At the MVS level, MnCd<sub>2</sub>I<sub>5</sub>Cl in Cm (+3% uniaxial strain along [100]) shows a maximum local spin moment of 4.511 μB.
At the r²SCAN+D3(BJ) level, Zr<sub>3</sub>HfSe<sub>6</sub>Te<sub>2</sub> in P3m1 (-1.5% biaxial strain in the (0001) plane) shows a lattice parameter along the a axis of 3.766 angstrom, a lattice constant c of 25.56 angstrom, a ρ<sub>calc</sub> of 6.249 g/cm3, an average distance from each atom to its closest neighbor of 2.706 angstrom, a shortest Te nearest-neighbour distance of 2.868 angstrom and a longest Te bond length in the first coordination shell of 2.893 angstrom.
According to PBEsol+DMFT, GaRhLa<sub>2</sub> in P4/mmm has a largest paramagnetic-state d-shell local moment at long times of 0.067 μB, a max. instantaneous d moment of 1.221 μB and a quasi-particle mass in units of the bare band mass of 1.033.
According to vdW-DF-C09, C15 LaCo2 in Fd-3m has a net magnetic moment μ of 0.06 μB/atom.
At the DFT (PBEsol) level, Al<sub>3</sub>Ga<sub>2</sub>O<sub>8</sub> in C2/m (-2% biaxial strain in the (010) plane) shows a wavenumber of the lowest-lying optical phonon at the Brillouin zone centre (negative if imaginary) of 154.1 1/cm.
According to DFT (LDA), Al<sub>5</sub>P<sub>2</sub>As<sub>3</sub> in I-4m2 (+1% biaxial strain in the (110) plane) has a mean atomic volume of 21.6 Å^3/atom.
At the SevenNet-l3i5 (machine-learned potential) level, CrTi<sub>4</sub> in I4/m shows a mean atomic volume of 15.9 Å^3/atom.
At the hybrid DFT (HSE06) level, CsRbLi4BiSb in Pmm2 (at 8 GPa) shows a longest Rb bond length in the first coordination shell of 3.688 angstrom and a ΔV/V of -24.73 %.
According to optB88-vdW, SnCsTeS<sub>2</sub> in P1 has a calculated E<sub>gap</sub> of 0.97 eV.
At the DD-r²SCANH level, AgBTe<sub>2</sub> in I-42d shows a calculated E<sub>gap</sub> of 1.96 eV.
At the DFT (PBEsol) level, PdCoFe<sub>2</sub> in Cmmm shows a wavenumber of the lowest-lying optical phonon at the Brillouin zone centre (negative if imaginary) of 112.5 1/cm.
According to r²SCAN+rVV10, SrCaGe2Se4 in P2/m (+2.4% biaxial strain in the (001) plane) has an energy difference ΔE with respect to the unstrained lattice of 7.630 meV per atom and a mean in-plane stress (negative in compression) of 1.957 GPa.
In experiments on unstrained AlN (P63mc), the electronic permittivity is 4.6. In experiments on unstrained AlN (wurtzite, P63mc), the refractive index is 2.2 (300 K). According to DFT (r2SCAN), wurtzite AlN in P63mc (+1.12% shear strain between [0001] and [11-20]) has a wavenumber of the lowest-lying optical phonon at the Brillouin zone centre (negative if imaginary) of 249.5 1/cm, a direction-averaged optical dielectric constant of 4.201 and an orientationally averaged refractive index in the long-wavelength limit of 2.050.
According to r²SCAN+SOC, PdAuTi<sub>6</sub> in Pm-3 has a mean atomic volume of 16.2 Å^3/atom.
At the r²SCAN-L level, Ga<sub>2</sub>SrH<sub>2</sub> in P-3m1 shows an E<sub>form</sub> of -0.51 eV atom⁻¹.
At the r²SCAN+rVV10 level, Nb4Se7S in P3m1 shows an E<sub>form</sub> of -1.00 eV atom⁻¹.
According to DFT (PBEsol), AuAg<sub>2</sub>Y<sub>2</sub>Sr in I4mm has a mean atomic volume of 24.2 Å^3/atom.
According to DFT (r2SCAN), In<sub>4</sub>BP<sub>3</sub>Sb<sub>2</sub> in Cm has a ρ<sub>calc</sub> of 5.217 g/cm3, an average distance from each atom to its closest neighbor of 2.397 angstrom, a lattice parameter along the a axis of 13.85 angstrom, a b of 4.147 angstrom, a lattice constant c of 10.18 angstrom and a conventional unit-cell parameter β of 118.6 deg.
According to LDA (VWN), Ti3Ru in Fm-3m (remark: doubtful: it includes the strain energy of another functional's geometry) has a total-energy difference E − E_Immm of 128.6 meV per atom.
According to DFT (PBEsol), Al<sub>2</sub>PAs in R-3m (+2.4% biaxial strain in the (0001) plane) has a calculated E<sub>gap</sub> of 0.00 eV.
At the DFT (r2SCAN) level, Al<sub>5</sub>BN<sub>6</sub> in P31m (+3% uniaxial strain along [0001]) shows a mean atomic volume of 9.7 Å^3/atom.
At the DFT (r2SCAN) level, SnNi in Cmcm (remark: without LO-TO splitting) shows an ω<sub>max</sub>(Γ) of 229 1/cm.
According to DFT (PBEsol), LiHSe in Cc (-1.6% uniaxial strain along [001]) has a mean atomic volume of 17.4 Å^3/atom.
At the DFT (r2SCAN) level, HgCd<sub>4</sub>S<sub>4</sub>Se in R3m shows a calculated minimum vertical band gap of 0.549 eV.
At the DFT (PBEsol) level, ZrInAgSe<sub>3</sub> in P2<sub>1</sub>/m (remark: without LO-TO splitting) shows an ω<sub>max</sub>(Γ) of 230 1/cm.
According to LDA+SOC, Ag<sub>2</sub>BaSi<sub>2</sub> in I4/mmm has a calculated E<sub>gap</sub> of 0.00 eV.
At the DFT (PBEsol) level, Ni<sub>3</sub>CoLa<sub>4</sub>Ca<sub>2</sub> in Cm (+1% biaxial strain in the (001) plane) shows a DOS near E<sub>F</sub> (about ±0.2 eV) of 0.838 states/eV per atom, an energy difference ΔE with respect to the unstrained lattice of 1.285 meV per atom and a mean in-plane stress (negative in compression) of 0.755 GPa.
According to PET-MAD-S 1.6 (machine-learned potential), Mo<sub>2</sub>W<sub>3</sub>Ta in Cmm2 has a mean atomic volume of 16.2 Å^3/atom.
At the PET-OMat-S (machine-learned potential) level, Ga<sub>2</sub>Co<sub>2</sub>LaB in P4/mmm (+3.38% shear strain between [100] and [001]) shows an energy difference ΔE with respect to the unstrained lattice of 4.101 meV per atom and a shear stress component of 2.510 GPa.
According to MACE-MPA-0 (machine-learned potential), ZrPtPd2 in P4/mmm has a G<sub>Hill</sub> of 92.35 GPa, an isotropic Young's modulus in the Voigt–Reuss–Hill (VRH) scheme of 241.4 GPa, a c<sub>11</sub> of 327.1 GPa, a c<sub>12</sub> of 157.3 GPa, a c<sub>13</sub> of 155.9 GPa and a c<sub>33</sub> of 287.5 GPa.
At the hybrid DFT (HSE06) level, RhEuSi in P4/nmm (remark: doubtful: it relaxed to a cell whose proportions differ from the given one's by over 8%) shows an E<sub>form</sub> of -0.95 eV atom⁻¹.
At the vdW-DF-cx level, Mo<sub>4</sub>Sr<sub>2</sub>SiGe<sub>3</sub>C<sub>2</sub> in I4mm shows a DOS near E<sub>F</sub> (about ±0.4 eV) of 0.493 states/eV per atom.